1. a-InGaO (In:Ga = 1:5), 17 non-hydroxyl O atoms (those within 4 Å of the defect) at interstitial H (charge -1; as a hydroxyl; nearest metals Ga at 2.6 Å, In at 2.7 Å, Ga at 2.8 Å, Ga at 2.9 Å and Ga at 3.2 Å): DFT-r2SCAN (remark: not checked against measurements; a learned potential made the glass; metals trap two of the electrons, and in HSE06 such forms are almost never as stable as charge +1; includes a lasting rearrangement of the glass; without the cell's charged background, about 0.2 eV higher per unit of positive charge) mean initial-state chemical shift in O 1s binding energy with respect to the same sites in the defect-free host 0.04 eV
2. amorphous In-Ga-Zn oxide (In:Ga:Zn = 3:1:1), 12 O atoms (those within 4 Å of the defect) at interstitial H (charge -1; as H on metal; nearest metals Ga at 1.8 Å, In at 1.9 Å, Zn at 3.0 Å, In at 3.4 Å and In at 3.4 Å): DFT-r2SCAN (remark: not checked against measurements; a learned potential made the glass; usually not the lowest form at this charge; without the cell's charged background, about 0.2 eV higher per unit of positive charge) mean initial-state chemical shift in O 1s binding energy with respect to the same sites in the defect-free host -0.15 eV